DFT results

| Compound | Case | Method | Remark | ¹⁷O quadrupolar coupling constant C_Q [MHz] | Quadrupolar asymmetry parameter η_Q |
|---|---|---|---|---|---|
| underdense amorphous InGaZnO₄ of density 5.24 g/cm³ | O atom (bonded to 3 In; 3.18 Å from the defect) at interstitial H (charge -1; as a hydroxyl; nearest metals In at 2.6 Å, In at 2.6 Å, Ga at 2.7 Å, Ga at 2.8 Å and In at 2.8 Å) | r²SCAN | such values missed their lab check; a learned potential made the glass; metals trap two of the electrons, and in HSE06 such forms are almost never as stable as charge +1 | 5.20 | 0.44 |